Calculations on an O atom (neighbours Ga at 1.84 Å (which has 4 O), Ga at 1.85 Å (4 O), Zn at 2.05 Å (5 O); 3.44 Å from the defect) at an O vacancy (charge 0; the missing O was bonded to 2 In and 1 Ga; nearest metals In at 1.5 Å, In at 2.0 Å, Ga at 2.9 Å, Ga at 3.2 Å and In at 3.2 Å) in a-InGaZnO4 (low density, 5.53 g/cc) (smeared by 1 eV, energy axis anchored to the peak position measured for ZnO) with r2SCAN with a full core hole (remark: not checked against measurements; a learned potential made the glass) yield a σ_peak (O K-edge absorption, 1st of 4 peaks) of 1.19 Mb, a cross section at the 2nd of 4 maxima in the O K-edge NEXAFS of 0.84 Mb, a σ_abs at the 3rd of 4 O K-edge peaks of 0.62 Mb and a photoabsorption cross-section σ at O K-edge peak 4 of 4 of 0.41 Mb.